We ran rVV10 on VCdBr$_{4}$ (space group C2/m) (spins 120° spiral) and found that its highest spin moment of any atom is 2.468 μ_B and its energy with respect to the calculation started from parallel spins is -7.028 meV per V atom. We ran r2SCAN on PuRu$_{3}$C (space group Pm$\bar{3}$m) and found that its net magnetization is 0.8 Bohr magnetons per atom. We ran WC on WAu$_{4}$ (space group I4/m) (+2% uniaxial strain along [100]) and found that its calculated energy gap is 0.0 eV. When Mo4GeC2P (space group P-6m2) is calculated with SCAN (remark: doubtful: it includes the strain energy of another functional's geometry), the formation energy is -0.1 eV/atom. When Rb$_{2}$Au$_{2}$SeS$_{5}$ (space group C2) is calculated with PBEsol, the formation energy is -0.5 eV/atom. When SnSiTe3 (space group P-31m) (+1.5% biaxial strain in the (0001) plane, other dimensions held) is calculated with r²SCAN+rVV10, the electronic density of states near the Fermi level (within about 0.2 eV) is 0.411 states/eV per atom, the energy relative to the unstrained structure is 3.644 meV/atom and the half-trace of the in-plane stress tensor (compression negative) is 1.222 GPa. We ran PBEsol on Mg$_{2}$Hg$_{2}$Zn$_{3}$CdS$_{8}$ (space group Pm) and found that its calculated energy gap is 0.9 eV. When Ge$_{2}$H$_{6}$O$_{2}$S (space group Cmcm) (-0.75% uniaxial strain along [010]) is calculated with DD-r²SCANH, the calculated minimum direct band gap is 5.998 eV. We ran vdW-DF-cx on CdCN$_{2}$ (space group R$\bar{3}$m) (-2.4% biaxial strain in the (0001) plane) and found that its CBM effective mass is 0.71 m₀. When ZrTe$_{5}$ (space group Cmcm) (-3% biaxial strain in the (001) plane) is calculated with MACE-MPA-0+D3(BJ) (machine-learned potential), the volume per atom is 31 Å^3/atom. In the lab, unstrained Ga0.5In0.5P (alloy, F-43m) shows a band gap of 1.9 eV (298 K, direct, random alloy (disordered Ga/In)). We ran r2SCAN on InGaP$_{2}$ (space group P3m1) (+0.75% biaxial strain in the (0001) plane) and found that its calculated minimum direct band gap is 0.957 eV. When Co$_{4}$Pd$_{5}$PtNi$_{2}$ (space group P1) (P1 order with 40% unlike pairs) is calculated with r2SCAN, the electronic density of states near the Fermi level (within about 0.4 eV) is 0.860 states/eV per atom, the spin polarization near E$_{F}$ is -64.91 % and the highest spin moment of any atom is 2.173 μ_B. We ran LDA+U on Zr$_{3}$TiO$_{8}$ (space group P$\bar{4}$3m) (-1.2% biaxial strain in the (001) plane) and found that its calculated energy gap is 3.6 eV. We ran vdW-DF3-opt2 on Al$_{2}$PAs (space group P4/mmm) and found that its formation energy is -0.3 eV/atom. We ran TPSS on Ca$_{3}$Y (space group P4/mmm) (remark: doubtful: it includes the strain energy of another functional's geometry) and found that its energy relative to the P4/nmm phase is 61.26 meV/atom. When Ni$_{2}$Al$_{3}$ (space group I4/mmm) is calculated with TM, the electronic density of states near the Fermi level (within about 0.2 eV) is 0.266 states/eV per atom.